rigid-ion Morse (force field) gives Mn3Co2O5 (space group R-3m) a softest optical mode frequency at q = 0 (negative if unstable) of 88.01 cm-1.

PBE predicts that BAl$_{3}$As$_{4}$ (space group P$\bar{4}$m2, No. 115) has a softest optical mode frequency at q = 0 (negative if unstable) of 76.94 cm-1.